Computed values

compound, space group, method, density [g/cm³], energy above competing phases [meV/atom], cohesive energy [eV/atom]
monoclinic ordered Sr₀.₇₅Ca₀.₂₅HfO₃, "Pm, no. 6", r²SCAN, 7.48, 8, 6.99